DFT results

With r2SCAN, we obtain for Cl substituting for O (site 1 of 2) in Cu4O3 (space group I41/amd) (1 in 12) a lattice parameter along the a axis of 5.926 Å, a lattice parameter c of 9.998 Å, a mean dopant–neighbour distance over the 4 closest atoms of 2.158 Å and a relative change in volume per atom of 5.889 %.
With r2SCAN, we obtain for As2 Au1 Cu1 K4 (space group #12) a lattice parameter along the a axis of 7.655 Å, a unit-cell edge length b of 9.967 Å and a lattice parameter c of 5.961 Å.
Calculations on Pb at the Sn position in Fr1 Sn1 Te3 (space group #2) (1/6 substitution) with r2SCAN yield a lattice parameter along the a axis of 7.741 Å, a unit-cell edge length b of 8.178 Å, a lattice parameter c of 8.690 Å, a mean dopant–neighbour distance over the 4 closest atoms of 3.073 Å and a relative change in volume per atom of -0.019 %.
Calculations on a (010)-cut slab of In1 Sn5 (~14 Å slab cut parallel to the {110} planes of the tetragonal parent structure) with PBEsol yield a lattice parameter along the a axis of 4.227 Å, a unit-cell edge length b of 5.075 Å, an average distance from each atom to its closest neighbor of 3.143 Å and a thickness excluding van der Waals radii of 11.95 Å.
Calculations on Ti at the Bi position (5-fold site) in Bi1 Sb1 Se3 (space group #31) (1/8 substitution) with r²SCAN+D3(BJ) yield a lattice parameter along the a axis of 4.060 Å, a unit-cell edge length b of 12.06 Å, a lattice parameter c of 11.49 Å, a mean dopant–neighbour distance over the 5 closest atoms of 2.551 Å and a relative change in volume per atom of 0.001 %.
Calculations on Ca2 Mo1 O6 Sc1 (space group #12) with r2SCAN yield a lattice parameter along the a axis of 9.523 Å, a unit-cell edge length b of 5.608 Å and a lattice parameter c of 5.571 Å.
With r2SCAN, we obtain for ordered Hg0.8Zn0.2Se (space group #119) a lattice parameter along the a axis of 4.273 Å and a lattice parameter c of 30.75 Å.
With r2SCAN, we obtain for ZrTi2TaN4 (space group P2/m) a lattice parameter along the a axis of 5.346 Å, a unit-cell edge length b of 3.089 Å and a lattice parameter c of 5.354 Å.
Calculations on Ir at the Ca position in monoclinic CaGe2O5 (1/4 substitution) with HSE06 yield a lattice parameter along the a axis of 6.439 Å, a unit-cell edge length b of 8.782 Å, a lattice parameter c of 6.953 Å, a mean dopant–neighbour distance over the 7 closest atoms of 2.405 Å and a relative change in volume per atom of -1.842 %.
With r2SCAN, we obtain for In at the Si position in P1 Si1 Te2 Y4 (space group #10) (1/4 substitution) a lattice parameter along the a axis of 7.289 Å, a unit-cell edge length b of 4.199 Å, a lattice parameter c of 7.477 Å, a mean dopant–neighbour distance over the 6 closest atoms of 2.966 Å and a relative change in volume per atom of 1.204 %.
With r²SCAN+D3(BJ), we obtain for S8 Se2 Sn4 Ti1 (space group #12) a lattice parameter along the a axis of 22.63 Å, a unit-cell edge length b of 3.639 Å, a lattice parameter c of 8.671 Å, a ρ of 4.503 g/cm3, an average distance from each atom to its closest neighbor of 2.543 Å and a β (conventional cell) of 104.5 degrees.
With PBEsol, we obtain for Co1 Ga1 Pt1 Sc1 (space group #216) a lattice parameter along the a axis of 6.137 Å, a ρ of 10.60 g/cm3, an average distance from each atom to its closest neighbor of 2.657 Å and a shortest interatomic distance d_min of 2.657 Å.